Computed values

Crystal & Space group & Theory & Result \\
\hline
TiCs2O2S & Cmcm & r²SCAN & number of 3p electrons per sulfur atom in filled states 5.1; VBM-referenced center of mass of the occupied S 3p partial DOS -0.90 eV \\
Ga4Ag7Ca3 & C2/m & r²SCAN & ⟨V_Bader⟩(Ca) 14.3 Å^3; ⟨V_Bader⟩(Ag) 22.8 Å^3; ⟨V_Bader⟩(Ga) 20.2 Å^3 \\
HfGaS & P4/nmm & r²SCAN & reflectance dip wavelength 450 nm; reflectance at the dip 34 % \\
trirutile MoCr2O6 & - & r2SCAN+U & energy separation to the next valence band of the same spin 0.00 eV \\
MnSrF4 & I4/mcm & r2SCAN+U & mean atomic volume 14.5 Å³ per atom \\
Ba2Te3 & P-1 & r2SCAN+rVV10 & modulus of rigidity (G) 9.9 GPa; E-modulus 26.7 GPa; Poisson ratio (ν) 0.34; D_calc 5.24 g/cm³; incompressibility K 26.9 GPa; universal anisotropy 6.2 \\
Pd3Mg4 & R-3 & r²SCAN & imaginary part of the dielectric constant due to interband transitions at 0.5 eV 132; imaginary part of the dielectric constant due to interband transitions at 0.75 eV 35; imaginary part of the dielectric constant due to interband transitions at 1 eV 14; imaginary part of the dielectric constant due to interband transitions at 1.25 eV 7.3; imaginary part of the dielectric constant due to interband transitions at 1.5 eV 4.5; imaginary part of the dielectric constant due to interband transitions at 2 eV 4.4 \\
Rh4Si3Sb & Pm & r²SCAN & number of 4d electrons per rhodium atom in filled states 8.4; occupied Rh 4d band centre relative to EF -3.00 eV; number of 3p electrons per silicon atom in filled states 2.6; occupied Si 3p band centre relative to EF -3.89 eV; number of 5s electrons per antimony atom in filled states 1.5; occupied Sb 5s band centre relative to EF -10.30 eV \\